crystal; space group; system; functional; remark; result
carborundum; F-43m, no. 216; uniaxial strain ⊥ (111), zero transverse strain; r2SCAN; on a k-mesh that may miss the band edges; "calculated E_gap (tensile strain = 15%) 1.56 eV; calculated E_gap (tensile strain = 16.5%) 1.64 eV; calculated E_gap (tensile strain = 18%) 1.75 eV"
boron monoarsenide; F-43m, no. 216; uniaxial tension along [100] superimposed on a constant hydrostatic pressure of 4 GPa, other stress components relaxed, stress and strain relative to the hydrostatic state; r2SCAN; on a coarse k-mesh that may miss the band edges; energy gap Eg at the strain of maximum r2SCAN stress 0.00 eV